DFT results

PET-MAD-S 1.6 (machine-learned potential) predicts that Ga5InSb6 (P3m1) has a stiffness matrix element C44 of 23.29 GPa, a ν_VRH of 0.261, an estimated Vickers hardness (empirical correlation) of 4.003 GPa, a v_L (polycrystal) of 3.852 km s⁻¹, a polycrystalline transverse sound velocity of 2.191 km s⁻¹ and a Debye temperature from elastic constants of 233.6 K.

GGA-PBEsol predicts that Tl3AsS3 (R3m) has a m_e* of 0.31 m_e.

EAM (force field) gives Pt2CoCu9 (P4/mmm) an isotropic shear modulus μ (Hill approximation) of 54.32 GPa, a Hill Young's modulus E_H of 145.7 GPa, a stiffness matrix element C11 of 188.8 GPa, a stiffness matrix element C12 of 135.0 GPa, a stiffness matrix element C13 of 134.1 GPa and a stiffness matrix element C33 of 187.6 GPa.

GGA-PBEsol gives Pb3MgSnS5 (I4mm) (at 2 GPa) a calculated energy gap of 0.3 eV.

PBEsol+D3(BJ) gives In3GaSe2S2 (R3m) (+2.4% biaxial strain in the (0001) plane, other dimensions held) a calculated smallest valence-to-conduction band gap at the same k-point of 0.331 eV.

GGA-PBE gives Ho4FeAs (P4/mcc) an E_form of -0.4 eV atom⁻¹.

GGA-PBE gives Mg2CdHg2Te5 (I-4m2) (+3% biaxial strain in the (110) plane) a m_e* of 0.06 m_e.

GGA-PBEsol predicts that MnPd2Cu (Fm-3m) has a magnetic moment of 1.1 μB/atom.

EAM (force field) predicts that Fe3Co2Pt (P-3m1) has an isotropic shear modulus μ (Hill approximation) of 80.36 GPa, a Hill Young's modulus E_H of 215.8 GPa, a stiffness matrix element C11 of 376.8 GPa, a stiffness matrix element C12 of 170.6 GPa, a stiffness matrix element C13 of 139.4 GPa and a stiffness matrix element C33 of 404.7 GPa.

MEAM (force field) gives Mn2CoNi (P2/m) (-1.2% biaxial strain in the (001) plane) a strain energy per atom of 3.294 meV per atom and a mean in-plane stress σ_∥ (positive = tensile) of -3.906 GPa.

GGA-PBE predicts that Nb3Ti2Ge3 (P63/mcm) has a density of electronic states g(E) within roughly 0.4 eV on either side of the Fermi level of 0.879 states/eV per atom.

GGA-PBE predicts that ordered ZnS0.75Te0.25 (Cm) (-3% biaxial strain in the (001) plane) has a strain energy per atom of 13.78 meV per atom and a mean in-plane stress σ_∥ (positive = tensile) of -3.386 GPa.

GGA-PBE gives Rh (Fm-3m) a bulk modulus B_0 of 258 GPa. In experiments on it, the bulk modulus is 270.4 GPa (measurement temperature between 1 and 300 K).

PET-OMat-S (machine-learned potential) gives WVO4 (I-4m2) a stiffness matrix element C44 of 39.56 GPa, a ν_VRH of 0.356, a v_L (polycrystal) of 6.028 km s⁻¹, a polycrystalline transverse sound velocity of 2.849 km s⁻¹ and a Debye temperature from elastic constants of 408.5 K.

GGA-PBE predicts that SiC (Pm) has a Si-site bond distance averaged over the first neighbor shell of 2.007 Å.

GGA-PBEsol gives Mn3SnC (Pm-3m) an average volume per atom of 11 Å3/atom.

r2SCAN meta-GGA gives GaAl2As3 (P3m1) (+2% biaxial strain in the (11-20) plane, other dimensions held) a strain energy per atom of 9.983 meV per atom and a mean in-plane stress σ_∥ (positive = tensile) of 3.403 GPa.

GGA-PBE predicts that Ba2ZrPbO6 (P4/mmm) has a wavenumber of the lowest-lying optical phonon at the Brillouin zone centre (negative if imaginary) of 70.09 cm^-1.

GGA-PBEsol predicts that NaAlSi (P4/nmm) (+1.5% biaxial strain in the (001) plane) has a lattice parameter a of 4.164 Å, a cell parameter along the c axis of 7.231 Å, a density of 2.068 g/cm^3, a mean NN distance of 2.747 Å, a minimum distance from Na to its nearest neighbors of 3.097 Å and a maximum distance from Na to its first-shell neighbors of 3.549 Å. Experiment gives unstrained NaAlSi (anti-PbFCl type, P4/nmm) a = 4.122, c = 7.363 Å (single crystal, single-crystal XRD).

PBE0@PBE predicts that GeCO4 (Cc) has a calculated smallest valence-to-conduction band gap at the same k-point of 7.334 eV.

MACE-MPA-0 (machine-learned potential) gives In5GaAlN7 (R3m) (-1.2% biaxial strain in the (0001) plane) a strain energy per atom of 3.263 meV per atom and a mean in-plane stress σ_∥ (positive = tensile) of -2.996 GPa.

revPBE gives ordered Ta0.25Nb0.75N (P-6m2) (+1.5% biaxial strain in the (0001) plane) (remark: doubtful) a density of electronic states g(E) within roughly 0.2 eV on either side of the Fermi level of 0.103 states/eV per atom.

DFT-LDA predicts that Re3MoTe8 (P-6m2) (remark: doubtful: it includes the strain energy of another functional's geometry) has an E_form of 0.1 eV atom⁻¹.

DFT-LDA gives TaV3C4 (P-6m2) a wavenumber of the lowest-lying optical phonon at the Brillouin zone centre (negative if imaginary) of 157.1 cm^-1.